At the HSE06 level, Cu3Ga3Si5P8S4 (space group I-4, No. 82) shows an E_form of -0.45 eV atom⁻¹.